Computed values

Formula, Case, Theory, "net atomic charge of Ir from Bader analysis, defect charge state +4 [e]", "net atomic charge of Ir from Bader analysis, defect charge state +3 [e]", "net atomic charge of Ir from Bader analysis, defect charge state +2 [e]", "net atomic charge of Ir from Bader analysis, defect charge state +1 [e]", "net atomic charge of Ir from Bader analysis, defect charge state 0 [e]", "net atomic charge of Ir from Bader analysis, defect charge state -1 [e]"
ferroelectric SBT, iridium replacing tantalum (Ir_{Ta}), DFT-r2SCAN, 2.51, 2.48, 2.41, 2.30, 2.11, 1.87